First-principles data

r2SCAN+rVV10 predicts that MgAgSn₂ (P4/mmm, #123) has a theoretical electronic band gap of 0.00 eV.

PET-OMAD-S (machine-learned potential) gives BeCu2GeTe4 (I-42m) an elastic constant C44 of 35.82 GPa, a Poisson's ratio (Voigt–Reuss–Hill average) of 0.308, a longitudinal sound velocity vl (polycrystalline) of 3.890 km s⁻¹, a shear sound speed (polycrystalline) of 2.049 km s⁻¹ and an elastic-constant Debye temperature TD of 232.4 K.